{"formula": "a-InZnO (In:Zn = 2:1)", "case": "O atom (neighbours In at 2.10 Å (which has 6 O), In at 2.11 Å (6 O), Zn at 2.14 Å (5 O), In at 2.18 Å (4 O); 2.85 Å from the defect) at an O vacancy holding one H (charge 0; as H on metal; the missing O was bonded to 2 In and 1 Zn; nearest metals In at 2.1 Å, In at 2.2 Å, Zn at 2.8 Å, In at 3.5 Å and Zn at 3.7 Å)", "xc": "HSE06 on r2SCAN geometries", "remark": "a learned potential made the glass; it may ionize in a larger cell; this form is never the stable one in HSE06", "s contribution to the local spin moment in the PAW sphere [electrons]": 0.009, "np↑ − np↓ within the atomic PAW sphere [electrons]": 0.059}
{"formula": "amorphous InGaZnO4", "case": "O atom (neighbours Ga at 1.87 Å (which has 3 O), In at 2.04 Å (5 O), In at 2.27 Å (5 O), Zn at 2.31 Å (4 O); 2.82 Å from the defect) at an O vacancy holding one H (charge 0; as H on metal; the missing O was bonded to 3 In and 1 Zn; nearest metals Zn at 1.8 Å, In at 2.2 Å, In at 2.4 Å, In at 2.6 Å and Zn at 3.0 Å)", "xc": "LAK on r2SCAN geometries", "remark": "a learned potential made the glass; it may ionize in a larger cell; this form is never the stable one in HSE06", "s contribution to the local spin moment in the PAW sphere [electrons]": 0.009, "np↑ − np↓ within the atomic PAW sphere [electrons]": 0.073}
{"formula": "non-crystalline Ga2O3", "case": "Ga atom (neighbours O at 1.83, 1.85, 1.90, 1.99 and 2.08 Å; nearest metal Ga at 2.69 Å; 4.86 Å from the defect) at an O vacancy holding one H (charge 0; as H on metal; the missing O was bonded to 3 Ga; nearest metals Ga at 1.9 Å, Ga at 2.1 Å, Ga at 2.1 Å, Ga at 3.1 Å and Ga at 3.6 Å)", "xc": "HSE06 on r2SCAN geometries", "remark": "a learned potential made the glass; this form is never the stable one in HSE06", "s contribution to the local spin moment in the PAW sphere [electrons]": 0.006, "np↑ − np↓ within the atomic PAW sphere [electrons]": 0.005, "atomic d spin population ρd within the PAW radius [electrons]": 0.001}
{"formula": "amorphous InGaZnO_x (In/Ga/Zn molar ratio 4/1/1)", "case": "O atom (neighbours Ga at 1.91 Å (which has 5 O), Ga at 2.05 Å (4 O), In at 2.10 Å (5 O), In at 2.24 Å (6 O); 2.73 Å from the defect) at an O vacancy with one H 2.0 Å away (charge 0; as H on metal; the missing O was bonded to 3 In and 1 Zn; the metals nearest to the vacant site are In at 1.9 Å, Ga at 1.9 Å, In at 2.5 Å, In at 3.0 Å and Zn at 3.0 Å)", "xc": "HSE06 on r2SCAN geometries", "remark": "a learned potential made the glass; the structure isn't a minimum in HSE06; it may ionize in a larger cell; this form is never the stable one in HSE06", "s contribution to the local spin moment in the PAW sphere [electrons]": 0.004, "np↑ − np↓ within the atomic PAW sphere [electrons]": 0.033}